Calculated properties

[MS1] Au5Cu7 (#12): DOS near E_F (about ±0.4 eV) = 0.290 states/eV per atom